DFT results

transition-state theory on r2SCAN+rVV10 run on methylated amorphous SiO2 as a model for SiOCH, with 2.8 Si–CH3 nm⁻² and 1.4 OH nm⁻², reaction O-H* + Ru(acac)3 → O-Ru(acac)2* + Hacac (Ru(acac)3 = tris(acetylacetonato)ruthenium) at a full inhibitor layer of (dimethylamino)trimethylsilane (bound by SiMe3(NMe2) + H* → SiC3H9* + C2H7N; 0.7 per nm²), 1.45 nm² cell, gas at 10 Pa (remark: not checked against measurements; one patch of a glass that a learned potential made; the separated products may be too high; the slab may have a lower form; with estimated vibrations) finished: log10 of the product desorption prefactor in s⁻¹ (250 °C) = 19.5, log10 of the first-order rate constant for desorption of the gaseous product in s⁻¹ at 250 °C = 12.7